Calculated properties

When Al3 Cd1 In1 Mg1 S8 (space group R3m) is calculated with WC (remark: doubtful: it includes the strain energy of another functional's geometry), the E_mix (ref. MgCdIn4S8 and MgCdAl4S8, both F-43m) is 9.608 meV atom⁻¹.